Al₂Cu₂Pt₃ (R3m) / PET-MAD-S 1.6 (machine-learned potential) / ΔEf -0.35 eV/atom
Nb₂TiGe (Cmcm) / r2SCAN+D3(BJ)-ATM / ΔEf -0.31 eV/atom